First-principles data

We ran RPBE//r2SCAN+rVV10 on the reaction Hf(C2H5)2* + F* + Zn(C2H5)2(g) → Hf(C2H5)3* + ZnF(C2H5)(g) at a top Hf atom (originally bonded to already come out onto the surface, 6.3 Å from its site, and has 6 F) on fluorinated (-111)-oriented slab of monoclinic HfO$_2$ with 18.3 × 10¹⁴ fluorine atoms per cm² (in a rebuilt form of the surface, 1.31 nm² cell) (remark: not checked against measurements; the surface has many rebuilt forms, and lower ones may exist; the surface is metastable, as it has a lower form) and found that its energy change on ligand uptake is 1.51 eV.

When the reaction Hf(SCH3)2* + CH3SH(g) → Hf(SCH3)3* + H* (on O) at a top Hf atom (originally bonded to 6 O) on bare m-HfO$_2$(-111) surface (1.31 nm² cell) is calculated with RPBE//r2SCAN+rVV10 (remark: not checked against measurements; a state may be metastable), the energy change on ligand uptake is 1.35 eV.

We ran rev-vdW-DF2//r2SCAN+rVV10 on the reaction Al(PMe3)* + PMe3(g) → Al(PMe3)2* at the added Al atom (originally bonded to 5 F) on α-AlF$_3$(01-12) + 1 AlF$_3$ (1.92 nm² cell) (remark: not checked against measurements; a state may be metastable) and found that its energy change on ligand uptake is -1.37 eV.

When the reaction Hf* + F* + Hhfac(g) → Hf(hfac)* + HF(g) at a top Hf atom (originally bonded to 6 F) on a-HfF$_4$ (1.39 nm² cell) is calculated with HSE06-D3(BJ)//r2SCAN+rVV10 (remark: not checked against measurements; one site of one small amorphous model), the energy change on ligand uptake is -0.61 eV.

When the reaction Hf(OCH3)* + F* + Si(CH3)3(OCH3)(g) → Hf(OCH3)2* + SiF(CH3)3(g) at a top Hf atom (originally bonded to 6 F) on (100) HfF$_4$ (1.52 nm² cell) is calculated with HSE06-D3(BJ)//r2SCAN+rVV10 (remark: not checked against measurements; a state may be metastable), the energy change on ligand uptake is -0.28 eV.

When the reaction LaH* + F* + H2(g) → LaH2* + HF(g) at a top La atom (originally bonded to 9 F) on LaF3(0001) (1.33 nm² cell) is calculated with RPBE//r2SCAN+rVV10 (remark: not checked against measurements), the energy change on ligand uptake is 2.19 eV.

We ran HSE06-D3(BJ)//r2SCAN+rVV10 on the reaction Al* + F* + HCOOH(g) → Al(HCOO)* + HF(g) at a top Al atom (originally bonded to 3 F and 3 O) on fluorinated (0001)-oriented alpha-phase Al$_2$O$_3$, fluorine areal density 10.2×10¹⁴ cm⁻² (in a rebuilt form of the surface, 1.37 nm² cell) (remark: not checked against measurements; the starting site has a lower form; the surface has many rebuilt forms, and lower ones may exist) and found that its energy change on ligand uptake is -0.88 eV.

We ran HSE06-D3(BJ)//r2SCAN+rVV10 on the reaction Ga(acac)2* + F* + Sn(acac)2(g) → Ga(acac)3* + SnF(acac)(g) at a top Ga atom (originally bonded to 5 F) on GaF$_3$(01-12) surface at its five-coordinated site (2.01 nm² cell) (remark: not checked against measurements; a state may be metastable) and found that its energy change on ligand uptake is 0.84 eV.